DFT results

According to RPBE, the (100) surface of V2RuCoSi2 [Pmn21] (5.5 Å film) has a workfunction of 4.33 eV.